r2SCAN run on rhombohedral perovskite LaAlO3, Ga_i diffusion, path: the lowest for long-range travel along one line, charge +3 (remark: rough, as the host's stress is far from linear; a rival form or path lies close; not checked against measurements) finished: migration barrier at a hydrostatic volume change of -1.5% = 0.788 eV, migration barrier at a hydrostatic volume change of +1.5% = 0.572 eV, migration barrier at +2% biaxial strain in the (001) plane = 0.202 eV
r2SCAN run on Cu2O (Pn-3m), Ni_i diffusion, path: the lowest for long-range travel, charge 0 (remark: a rival form or path lies close; not checked against measurements) finished: migration barrier at a hydrostatic volume change of -1.5% = 0.519 eV, migration barrier at a hydrostatic volume change of +1.5% = 0.536 eV, migration barrier at -2% biaxial strain in the (001) plane in the most favourable orientation = 0.493 eV, migration barrier at +2% biaxial strain in the (001) plane in the most favourable orientation = 0.482 eV, migration barrier at -1% strain under uniaxial stress along [110] in the most favourable orientation = 0.519 eV, migration barrier at +1% strain under uniaxial stress along [110] in the most favourable orientation = 0.510 eV
r2SCAN run on cubic Y2O3, V_Y-mediated Zn_Y diffusion, path: the lowest for long-range travel, charge -4 (remark: the pair may not be bound; a rival form or path lies close; it may have changed its form; not checked against measurements) finished: migration barrier at a hydrostatic volume change of -1.5% = 2.307 eV
r2SCAN run on cubic BAs (F-43m), Au_i diffusion, path: the lowest for long-range travel, charge +1 (remark: not checked against measurements) finished: migration barrier at a hydrostatic volume change of -1.5% = 0.737 eV, migration barrier at a hydrostatic volume change of +1.5% = 0.606 eV, migration barrier at -2% biaxial strain in the (001) plane in the most favourable orientation = 0.704 eV, migration barrier at +2% biaxial strain in the (001) plane in the most favourable orientation = 0.475 eV, migration barrier at -1% strain under uniaxial stress along [110] in the most favourable orientation = 0.628 eV, migration barrier at +1% strain under uniaxial stress along [110] in the most favourable orientation = 0.630 eV
RPBE run on hcp Co (P63/mmc), Au migration by the vacancy mechanism, path: the lowest for long-range travel, on Co's site, paired with a vacancy of Co (remark: a rival form or path lies close; this method missed its lab check) finished: migration barrier at a hydrostatic volume change of -1.5% = 1.007 eV, migration barrier at a hydrostatic volume change of +1.5% = 0.937 eV, migration barrier at -2% biaxial strain in the (001) plane = 1.009 eV, migration barrier at +2% biaxial strain in the (001) plane = 0.913 eV, migration barrier at -1% strain under uniaxial stress along [100] in the most favourable orientation = 0.931 eV, migration barrier at +1% strain under uniaxial stress along [100] in the most favourable orientation = 0.932 eV
r2SCAN run on rutile SnO2 (P42/mnm), Pd migration by the interstitial mechanism, path: the lowest for long-range travel along one line, charge +2 (remark: not checked against measurements) finished: migration barrier at a hydrostatic volume change of -1.5% = 0.873 eV, migration barrier at a hydrostatic volume change of +1.5% = 0.878 eV, migration barrier at -2% biaxial strain in the (001) plane = 0.920 eV, migration barrier at +2% biaxial strain in the (001) plane = 0.821 eV, migration barrier at -1% strain under uniaxial stress along [100] in the most favourable orientation = 0.908 eV, migration barrier at +1% strain under uniaxial stress along [100] in the most favourable orientation = 0.899 eV
r2SCAN run on zinc-blende SiC, S_i diffusion, path: the lowest for long-range travel, charge 0 (remark: depends on the cell's size; not checked against measurements) finished: migration barrier at a hydrostatic volume change of -1.5% = 1.315 eV, migration barrier at a hydrostatic volume change of +1.5% = 1.284 eV, migration barrier at -2% biaxial strain in the (001) plane in the most favourable orientation = 1.273 eV, migration barrier at +2% biaxial strain in the (001) plane in the most favourable orientation = 1.242 eV, migration barrier at -1% strain under uniaxial stress along [110] in the most favourable orientation = 1.306 eV, migration barrier at +1% strain under uniaxial stress along [110] in the most favourable orientation = 1.379 eV
r2SCAN run on zinc-blende ZnS (F-43m), Cl migration by the interstitial mechanism, path: the lowest for long-range travel, charge -1 (remark: not checked against measurements) finished: migration barrier at a hydrostatic volume change of -1.5% = 0.357 eV, migration barrier at a hydrostatic volume change of +1.5% = 0.439 eV, migration barrier at -2% biaxial strain in the (001) plane in the most favourable orientation = 0.310 eV, migration barrier at -1% strain under uniaxial stress along [110] in the most favourable orientation = 0.304 eV, migration barrier at +1% strain under uniaxial stress along [110] in the most favourable orientation = 0.338 eV